Calculated properties

gas-phase reaction ZrF4(NHMe2) → ZrF4 + HNMe2 by a collision-limit estimate on ωB97M-V//PBE0-D3(BJ) (remark: not checked against measurements) → log10 of an upper bound on the high-pressure rate constant in s⁻¹ at 200 °C 5.9, log10 of an upper bound on the high-pressure rate constant in s⁻¹ at 300 °C 8.0, log10 of an upper bound on the high-pressure rate constant in s⁻¹ at 400 °C 9.5
gas-phase reaction InCl2(NH2) → InCl2 + NH2 by a collision-limit estimate on ωB97M(2)//PBE0-D3(BJ) (remark: not checked against measurements) → log10 of an upper bound on the high-pressure rate constant in s⁻¹ at 200 °C -14.6, log10 of an upper bound on the high-pressure rate constant in s⁻¹ at 300 °C -9.0, log10 of an upper bound on the high-pressure rate constant in s⁻¹ at 400 °C -5.0
the gas-phase reaction BCl(OH)2 → B(OH)2 + Cl by a collision-limit estimate on r2SCAN-D4//PBE0-D3(BJ) (remark: not checked against measurements) → log10 of an upper bound on the high-pressure rate constant in s⁻¹ at 200 °C -37.9, log10 of an upper bound on the high-pressure rate constant in s⁻¹ at 300 °C -28.3, log10 of an upper bound on the high-pressure rate constant in s⁻¹ at 400 °C -21.6
gas-phase reaction InMe2(tBu) → InMe2 + tBu by a collision-limit estimate on CCSD(T)//PBE0-D3(BJ) (remark: not checked against measurements) → log10 of an upper bound on the high-pressure rate constant in s⁻¹ at 200 °C -5.6, log10 of an upper bound on the high-pressure rate constant in s⁻¹ at 300 °C -1.3, log10 of an upper bound on the high-pressure rate constant in s⁻¹ at 400 °C 1.7
gas-phase reaction Si(NMe2)3(NC4H8) → Si(NMe2)3 + NC4H8, NC4H8: pyrrolidino by a collision-limit estimate on r2SCAN-D4//PBE0-D3(BJ) (remark: not checked against measurements) → log10 of an upper bound on the high-pressure rate constant in s⁻¹ at 200 °C -19.4, log10 of an upper bound on the high-pressure rate constant in s⁻¹ at 300 °C -12.4, log10 of an upper bound on the high-pressure rate constant in s⁻¹ at 400 °C -7.4
gas-phase reaction P(SH)3 → P(SH)2 + SH by a collision-limit estimate on CCSD(T)//PBE0-D3(BJ) (remark: not checked against measurements) → log10 of an upper bound on the high-pressure rate constant in s⁻¹ at 200 °C -9.2, log10 of an upper bound on the high-pressure rate constant in s⁻¹ at 300 °C -4.5, log10 of an upper bound on the high-pressure rate constant in s⁻¹ at 400 °C -1.1
gas-phase reaction CrO2F2 → CrO2F + F by a collision-limit estimate on PBE0-D3(BJ) (remark: not checked against measurements) → log10 of an upper bound on the high-pressure rate constant in s⁻¹ at 200 °C -26.2, log10 of an upper bound on the high-pressure rate constant in s⁻¹ at 300 °C -18.5, log10 of an upper bound on the high-pressure rate constant in s⁻¹ at 400 °C -13.1
the gas-phase reaction GeH3(NH2) → GeH2(NH2) + H by a collision-limit estimate on ωB97M(2)//PBE0-D3(BJ) (remark: not checked against measurements) → log10 of an upper bound on the high-pressure rate constant in s⁻¹ at 200 °C -21.1, log10 of an upper bound on the high-pressure rate constant in s⁻¹ at 300 °C -14.5, log10 of an upper bound on the high-pressure rate constant in s⁻¹ at 400 °C -9.9
the gas-phase reaction ZrCp2(NH2)2 → ZrCp2(NH2) + NH2 by a collision-limit estimate on PBE0-D3(BJ) (remark: not checked against measurements) → log10 of an upper bound on the high-pressure rate constant in s⁻¹ at 200 °C -17.3, log10 of an upper bound on the high-pressure rate constant in s⁻¹ at 300 °C -11.2, log10 of an upper bound on the high-pressure rate constant in s⁻¹ at 400 °C -6.9
gas-phase reaction GaH2I → GaH2 + I by a collision-limit estimate on ωB97M(2)//PBE0-D3(BJ) (remark: not checked against measurements) → log10 of an upper bound on the high-pressure rate constant in s⁻¹ at 200 °C -19.3, log10 of an upper bound on the high-pressure rate constant in s⁻¹ at 300 °C -13.2, log10 of an upper bound on the high-pressure rate constant in s⁻¹ at 400 °C -8.9
gas-phase reaction ZnMe(OMe) → ZnMe + OMe by a collision-limit estimate on CCSD(T)//PBE0-D3(BJ) (remark: not checked against measurements) → log10 of an upper bound on the high-pressure rate constant in s⁻¹ at 200 °C -24.3, log10 of an upper bound on the high-pressure rate constant in s⁻¹ at 300 °C -16.9, log10 of an upper bound on the high-pressure rate constant in s⁻¹ at 400 °C -11.8
gas-phase reaction InMe2Cl → InMe2 + Cl by a collision-limit estimate on r2SCAN-D4//PBE0-D3(BJ) (remark: not checked against measurements) → log10 of an upper bound on the high-pressure rate constant in s⁻¹ at 200 °C -29.3, log10 of an upper bound on the high-pressure rate constant in s⁻¹ at 300 °C -21.2, log10 of an upper bound on the high-pressure rate constant in s⁻¹ at 400 °C -15.5
gas-phase reaction PCl2Br → PCl2 + Br by a collision-limit estimate on ωB97M(2)//PBE0-D3(BJ) (remark: not checked against measurements) → log10 of an upper bound on the high-pressure rate constant in s⁻¹ at 200 °C -11.8, log10 of an upper bound on the high-pressure rate constant in s⁻¹ at 300 °C -6.9, log10 of an upper bound on the high-pressure rate constant in s⁻¹ at 400 °C -3.4
gas-phase reaction GaCl2(OAc) → GaCl2 + OAc by a collision-limit estimate on ωB97M(2)//PBE0-D3(BJ) (remark: not checked against measurements) → log10 of an upper bound on the high-pressure rate constant in s⁻¹ at 200 °C -30.7, log10 of an upper bound on the high-pressure rate constant in s⁻¹ at 300 °C -22.0, log10 of an upper bound on the high-pressure rate constant in s⁻¹ at 400 °C -15.8
the gas-phase reaction P(NCO)3 → P(NCO)2 + NCO by a collision-limit estimate on ωB97M-V//PBE0-D3(BJ) (remark: not checked against measurements) → log10 of an upper bound on the high-pressure rate constant in s⁻¹ at 200 °C -20.2, log10 of an upper bound on the high-pressure rate constant in s⁻¹ at 300 °C -13.4, log10 of an upper bound on the high-pressure rate constant in s⁻¹ at 400 °C -8.6
gas-phase reaction GeH3(OiPr) → GeH2(OiPr) + H by a collision-limit estimate on r2SCAN-D4//PBE0-D3(BJ) (remark: not checked against measurements) → log10 of an upper bound on the high-pressure rate constant in s⁻¹ at 200 °C -19.7, log10 of an upper bound on the high-pressure rate constant in s⁻¹ at 300 °C -13.3, log10 of an upper bound on the high-pressure rate constant in s⁻¹ at 400 °C -8.8